Calculated properties

With HSE06 hybrid DFT, we obtain for Al6 Hf1 Ti1 Zn4 [I4̄2m] a mean atomic volume of 17.1 Å3/atom.
With MS1, we obtain for RbIBr2 [R-3m] a mean atomic volume of 56.5 Å3/atom.
With r2SCAN meta-GGA, we obtain for WCrNi [Imma] a mean atomic volume of 12.4 Å3/atom.
With r2SCAN meta-GGA, we obtain for HfMgTi2As2 [I4mm] a mean atomic volume of 17.6 Å3/atom.
Calculations on Ga2 Hf1 Mg1 O6 [R3] (uniaxial strain ∥ [0001]: -1.5%) with r2SCAN meta-GGA yield a mean atomic volume of 10.4 Å3/atom.
Calculations on Al4 Pt1 Ru3 [R3̄m] (-0.75% biaxial strain parallel to (0001)) with PET-OMat-S (machine-learned potential) yield a mean atomic volume of 13.5 Å3/atom.
With MACE-MPA-0+D3(BJ) (machine-learned potential), we obtain for Ge1 In2 N4 Zn1 [I4̄2m] a mean atomic volume of 13.4 Å3/atom.
Calculations on Ba2BiTaO6 [C2/m] (-1% uniaxial strain along [100]) with DFT (PBEsol) yield a mean atomic volume of 15.5 Å3/atom.